Computed values

| compound | case | theory | remark | E − E_V of amorphous Al₂O₃ for the vertical -1 → 0 transition [eV] | energy gained by relaxing the defect in charge state 0 from the geometry of charge state -1 [eV] | mass-weighted displacement ΔQ between charge states 0 and -1 [amu^½ Å] |
|---|---|---|---|---|---|---|
| interstitial-type H defect near the boundary of non-crystalline Al₂O₃ on non-crystalline SiO₂ | depth of 3.6 Å in amorphous SiO₂ from interface 2, 1 O neighbor(s) in charge state +1, 1 Si neighbor(s) in charge state -1 | HSE | one site in one model; a metastable level; a lower state of another sort isn't counted; this method missed its lab check; includes rebonding | 0.81 | 2.45 | 7.5 |